| Crystal | System | Theory | Bader charge on Mo in the ground state [e] | Atoms-in-molecules (AIM) charge on Mo with the core vacancy present and its charge counted [e] |
|---|---|---|---|---|
| Mo(110) slab with a p(2×1) array of O adatoms in threefold-coordinated hollows (½ monolayer) | surface Mo atom (bonded to O and 10 Mo, and to C of the adsorbate; 1.2 Å below the adsorbate-free surface's top heavy atom) beside intact adsorbed CO2, θ = 0.89 nm⁻² | r2SCAN on r2SCAN+rVV10 geometries | 0.56 | 0.10 |